{"formula": "zinc tin diarsenide (ZnSnAs₂)", "sg": "#160", "xc": "PBEsol+D3(BJ)", "heat of formation [eV atom⁻¹]": -0.07, "experiment": "ZnSnAs2 (I-42d): formation enthalpy -58.6 kJ/mol, or -0.152 eV/atom"}
{"formula": "BeCd₃S₂Se₂", "sg": "#156", "xc": "MACE-MPA-0 (machine-learned potential)", "heat of formation [eV atom⁻¹]": -0.61}
{"formula": "NbTa₂N₃", "sg": "#46", "xc": "WC", "heat of formation [eV atom⁻¹]": -1.59}
{"formula": "ScBN₂", "sg": "#12", "xc": "vdW-DF-cx", "remark": "doubtful: it includes the strain energy of another functional's geometry", "heat of formation [eV atom⁻¹]": -1.47}